Computed values

With DD-RSH-CAM, we obtain for a Cd antisite on the Zn site in ordered Cd$_{0.5}$Zn$_{0.5}$O (Pna2$_1$, No. 33) (remark: further charges may be stable) a transition level ε(0/2+) measured from the VBM of 0.06 eV and a transition level ε(0/2+) measured down from the CBM of 2.40 eV.
Calculations on a Ta atom occupying a Hf lattice site in HfI$_4$ (hafnium tetraiodide) (C2/c, No. 15) with DFT-HSE06 yield a transition level ε(0/+) measured from the VBM of 1.24 eV, a transition level ε(0/+) measured down from the CBM of 1.62 eV, a transition level ε(-/0) measured from the VBM of 2.39 eV and a transition level ε(-/0) measured down from the CBM of 0.48 eV.
With r2SCAN with HSE06 band edges, we obtain for a H interstitial defect in InCuSiS$_4$ (I$\bar{4}$, No. 82) a transition level ε(-/+) measured from the VBM of 1.88 eV and a transition level ε(-/+) measured down from the CBM of 0.83 eV.
With r2SCAN with HSE06 band edges, we obtain for a K atom occupying a Ba lattice site in MgSr$_2$BaSi$_2$O$_8$ (P$\bar{3}$m1, No. 164) (remark: further charges may be stable) a transition level ε(-/0) measured from the VBM of 1.32 eV and a transition level ε(-/0) measured down from the CBM of 5.34 eV.
With PBE0, we obtain for Sc on Hf's site next to interstitial F in monoclinic HfO2 (P21/c) (remark: Sc_Hf–F_i(0) can rearrange into a lower defect; the host may rearrange around Sc_Hf–F_i(0); the host may rearrange around Sc_Hf–F_i(-1); Sc_Hf–F_i can rearrange into a lower defect) a transition level ε(-/0) measured from the VBM of 1.64 eV.
With DFT-HSE06, we obtain for a P antisite on the Al site in Al$_2$GaP$_3$ (Cc, No. 9) (at (0.5, 0.08, 0.5), Wyckoff 4a) a transition level ε(+/2+) measured from the VBM of 1.35 eV, a transition level ε(+/2+) measured down from the CBM of 0.94 eV, a transition level ε(0/+) measured from the VBM of 1.42 eV and a transition level ε(0/+) measured down from the CBM of 0.87 eV.
With r2SCAN+rVV10 with HSE06 band edges, we obtain for a S atom occupying an As lattice site in Ba$_3$Si$_2$As$_4$ (C2/c, No. 15) (8f (0.24, 0.43, 0.25)) a transition level ε(0/+) measured from the VBM of 1.31 eV and a transition level ε(0/+) measured down from the CBM of 0.02 eV.
Calculations on an I atom occupying a Te lattice site in RhGeTe (Pbca, No. 61) with DFT-HSE06 (remark: further charges may be stable) yield a transition level ε(0/+) measured from the VBM of 0.66 eV and a transition level ε(0/+) measured down from the CBM of 0.00 eV.
Calculations on interstitial O in Ca$_2$GeO$_4$ (calcium orthogermanate) (Pnma, No. 62) with r2SCAN with HSE06 band edges yield a transition level ε(+/2+) measured from the VBM of 0.04 eV, a transition level ε(+/2+) measured down from the CBM of 5.43 eV, a transition level ε(0/+) measured from the VBM of 1.21 eV, a transition level ε(0/+) measured down from the CBM of 4.25 eV, a transition level ε(-/0) measured from the VBM of 2.91 eV and a transition level ε(-/0) measured down from the CBM of 2.56 eV.
Calculations on a Mg atom occupying a Sc lattice site in GaScSr$_2$S$_5$ (Cmc2$_1$, No. 36) with DFT-HSE06 yield a transition level ε(-/+) measured from the VBM of 0.68 eV and a transition level ε(-/+) measured down from the CBM of 2.26 eV.
With r2SCAN with HSE06 band edges, we obtain for magnesium at the samarium position in PtSm2BaO5 (P4/mbm) (remark: further charges may be stable; 4f levels left out) a transition level ε(-/0) measured from the VBM of 0.64 eV and a transition level ε(-/0) measured down from the CBM of 3.26 eV.
With r2SCAN with HSE06 band edges, we obtain for a H interstitial defect in pyrochlore thulium titanate (remark: further charges may be stable; 4f levels left out) a transition level ε(-/+) measured from the VBM of 3.29 eV and a transition level ε(-/+) measured down from the CBM of 1.12 eV.